Na3Ti8O16 [Pm] was studied in r2SCAN, where its bulk modulus equals 152 GPa.